Calculated properties

- adsorbate-free (010) face of NiSi (Miller indices referred to the Pnma cell with b shortest), reaction [C4H9S]* + Ru(tmm)(CO)3 → [C4H9S]Ru(tmm)(CO)2* + CO (Ru(tmm)(CO)3 = tricarbonyl(trimethylenemethane)ruthenium) at a full inhibitor layer of butanethiol (bound by BuSH → C4H9S* + H*; 4.4 per nm²), 1.13 nm² supercell, gas pressure 10 Pa: transition-state theory on rev-vdW-DF2//r2SCAN+rVV10 (remark: not checked against measurements; the slab has a lower form; with estimated vibrations) Arrhenius activation energy of desorption of the gaseous product (250 °C) 0.70 eV, log10 of the rate constant of desorption of the gaseous product in s⁻¹ (250 °C) 9.4
- clean Cu(111), reaction C12H28NSi* + H2 → SiMe2(nOct)(NMe2) + H* at a full inhibitor layer of (dimethylamino)dimethyl(octyl)silane (bound by SiMe2(nOct)(NMe2) → SiC12H28N* + ½ H2; 1.3 per nm²), 1.48 nm² supercell, gas pressure 10 Pa: transition-state theory on rev-vdW-DF2//r2SCAN+rVV10 (remark: r2SCAN+rVV10 missed its lab check on layers' densities and losses) Arrhenius activation energy of desorption of the gaseous product (250 °C) 1.29 eV, log10 of the rate constant of desorption of the gaseous product in s⁻¹ (250 °C) 7.8
- amorphous HfO2 with 6.7 OH per nm², reaction [C2H5S2]* + HfCl4 → Cl* + [C2H5S2]HfCl3 at a full inhibitor layer of 1,2-ethanedithiol (bound by ethanedithiol + OH* → C2H5S2* + H2O; 3.3 per nm²), 1.19 nm² cell, gas at 10 Pa: transition-state theory on rev-vdW-DF2//r2SCAN+rVV10 (remark: not checked against measurements; one patch of a glass that a learned potential made; the separated products may be too high; with estimated vibrations) Arrhenius activation energy of desorption of the gaseous product (250 °C) 1.00 eV, log10 of the rate constant of desorption of the gaseous product in s⁻¹ (250 °C) 10.5
- a-Si3N4 with 4.3 NH2/nm² and 4.3 NH/nm², reaction N-H* + Al(iBu)3 → N-Al(iBu)2* + isobutane (Al(iBu)3 = triisobutylaluminium), 2.33 nm² supercell, gas pressure 10 Pa: transition-state theory on ωB97M-V//r2SCAN+rVV10 (remark: not checked against measurements; its edge-sharing tetrahedra may be unusually reactive; one patch of a glass that a learned potential made; the slab has a lower form) Arrhenius activation energy of desorption of the gaseous product (250 °C) 0.37 eV, log10 of the rate constant of desorption of the gaseous product in s⁻¹ (250 °C) 11.7
- non-crystalline TiO2 with 4.1 surface OH groups per square nanometer, reaction Ru(cymene)(chd) → Ru(cymene)* + chd (Ru(cymene)(chd) = (1,3-cyclohexadiene)(p-cymene)ruthenium), 1.46 nm² supercell, gas pressure 10 Pa: transition-state theory on rev-vdW-DF2//r2SCAN+rVV10 (remark: not checked against measurements; one patch of a glass that a learned potential made) Arrhenius activation energy of desorption of the gaseous product (250 °C) 0.61 eV, log10 of the rate constant of desorption of the gaseous product in s⁻¹ (250 °C) 10.8
- (NH2 + H)/Si(100)-(2×1) (1 NH2 and 1 H per dimer, all NH2 on the same side of the row), reaction N-H* + MoOCl4 → N-MoOCl3* + HCl, 1.18 nm² supercell, gas pressure 10 Pa: transition-state theory on rev-vdW-DF2//r2SCAN+rVV10 (remark: not checked against measurements; the adsorbed by-product has given its proton to another atom) Arrhenius activation energy of desorption of the gaseous product (250 °C) 1.03 eV, log10 of the rate constant of desorption of the gaseous product in s⁻¹ (250 °C) 7.1
- hydroxylated rutile SnO2(110) carrying 4.7 terminal OH per nm² and 4.7 bridging OH per nm², reaction O-H* + MoOCl4 → O-MoOCl3* + HCl, 1.29 nm² supercell, gas pressure 10 Pa: transition-state theory on r2SCAN+rVV10 (remark: not checked against measurements; a lower, reacted state exists; other bonds change too; sensitive to the slab's thickness) Arrhenius activation energy of desorption of the gaseous product (250 °C) 0.39 eV, log10 of the prefactor of desorption of the gaseous product in s⁻¹ (250 °C) 14.6, log10 of the rate constant of desorption of the gaseous product in s⁻¹ (250 °C) 10.8
- methylated amorphous SiO2 (a model of SiOCH), with 2.8 Si-CH3 and 1.4 OH per nm², carrying the product of O-H* + Mo(cht)(CO)3 → O-Mo(CO)3(cht·H)*, reaction Mo(CO)3(cht·H)* + H2 → MoH(CO)3* + cht·H2, 1.45 nm² supercell, gas pressure 10 Pa: transition-state theory on ωB97M-V//r2SCAN+rVV10 (remark: not checked against measurements; one patch of a glass that a learned potential made; the precursor's own reaction is doubtful; the slab may have a lower form; with estimated vibrations) Arrhenius activation energy of desorption of the gaseous product (250 °C) 0.84 eV, log10 of the rate constant of desorption of the gaseous product in s⁻¹ (250 °C) 11.5